DFT results

tetragonal YMg2Pt9 in P4/mmm, no. 123 by r2SCAN → Y 4d projected DOS at the Fermi level (states/eV per Y atom) 0.37, Pt 5d projected DOS at the Fermi level (states/eV per Pt atom) 0.82
monoclinic Ca2TiTaO6 in P21/m, no. 11 by r²SCAN+U → absolute local spin moment on Ti including SOC 0.66 μB
Pt9InAl2 in P4/mmm by r2SCAN → interband contribution to ε_2 at 3 eV 14, interband contribution to ε_2 at 5 eV 7.1
Ba3Ca3Mo2N8 in P212121 by r2SCAN → valence-band separation E_v1 − E_v2 0.00 eV
hexagonal Zr2Ti3Al in P-62c, no. 190 by r2SCAN → elastic shear modulus 54.1 GPa, E 139 GPa, Poisson ratio (ν) 0.28, mass per unit volume 5.13 g/cm3, bulk modulus B 105 GPa, Ranganathan–Ostoja-Starzewski anisotropy index 0.25
Rb2TlPuCl6 in P21/c by HSE06 → theoretical lowest direct bandgap 3.62 eV
Cs3PaPu2Te6 in C2/m by r²SCAN+rVV10 → E_form -1.39 eV/atom
monoclinic C4H3AgN2O in P21/c, no. 14 by r²SCAN+rVV10 → second-order elastic constant C46 -0.8 GPa